{"compound": "Sr4AlNbO8", "space_group": "P21/c", "system": "Ni on Nb's site, in the growth that favours it most", "method": "r2SCAN with HSE06 band edges", "formation energy with Fermi level in mid gap [eV]": 0.01}